Computed values

## Al<sub>2</sub>SbAs (Pmn2<sub>1</sub>)
PBE results
remark: doubtful
hole effective mass (harmonic mean over directions): 0.340 m0

## rock-salt InN
PBEsol results
Hill-averaged shear modulus G<sub>H</sub>: 104.9 GPa
E<sub>VRH</sub>: 263.2 GPa
elastic stiffness c11: 287.8 GPa
elastic stiffness c12: 124.8 GPa
elastic stiffness c44: 124.1 GPa

## Ti<sub>2</sub>SiGeO<sub>8</sub> (Imm2)
r2SCAN results
volume per atom: 9.5 A^3/atom

## BaSrMn2O6 (Fm-3m)
optB86b-vdW results
remark: not the ground state
magnetic moment per atom: 0.60 μB/atom

## Ga5Al3Se8 (P3m1)
PBE+D3(BJ) results
hole effective mass (harmonic mean over directions): 0.307 m0

## L10 PdNi (P4/mmm)
PBE results
remark: doubtful: it includes the strain energy of another functional's geometry
energy relative to the ordered R-3m structure: -30.76 meV atom⁻¹

## Sn<sub>3</sub>S<sub>5</sub>Se (P3m1)
PBE0@PBE results
calculated band gap: 2.16 eV

## CdHgS<sub>2</sub> (R3m)
PBE results
volume per atom: 26.6 A^3/atom

## rhombohedral BaTiO<sub>3</sub>
HSE06 results
calculated band gap: 4.05 eV
experiment: BaTiO3 (perovskite): band gap = 3.4 eV (thermal gap (electron-hole ionisation enthalpy), extrapolated to 0 K)

## CdHgSTe (R3m)
PBE results
lowest optical-branch frequency at the BZ center (negative for an imaginary mode): 22.82 cm^-1

## monoclinic HfO<sub>2</sub> (P2<sub>1</sub>/c)
PBE results
hole effective mass (harmonic mean over directions): 2.381 m0

## TiSiTe2 (Pmm2), at 3 GPa
rev-vdW-DF2 results
maximum distance from Te to its first-shell neighbors: 3.026 Å
ΔV/V: -6.710 %

## MgZnSiGeO<sub>6</sub> (R3), +3% biaxial strain in the (0001) plane, other dimensions held
PBE results
remark: doubtful
hole effective mass (harmonic mean over directions): 3.757 m0
strain energy E<sub>s</sub>: 25.91 meV atom⁻¹

## PdAg<sub>3</sub> (P-6m2)
PBEsol results
volume per atom: 16.0 A^3/atom

## Ca4GdB3O10 (Cm)
PBE+U results
largest on-site spin moment: 6.840 μ_B

## YScGaN3 (C2/m)
MS2 results
remark: doubtful: it includes the strain energy of another functional's geometry
formation energy: -1.24 eV/atom